Calculated properties

Measurements on Mg3As2 (cubic, Ia-3) find a band gap of 2.6 eV.
Task: estimate the r2SCAN+rVV10 result for trigonal Mg<sub>3</sub>As<sub>2</sub>.
Answer: calculated least direct gap 1.70 eV

Q: What does HSE06 hybrid DFT give for MgLiSbO<sub>4</sub> (Imma)?
A: The calculated least direct gap is 4.72 eV, the density is 4.55 g/cm³ and the energy above competing phases is 8 meV/atom.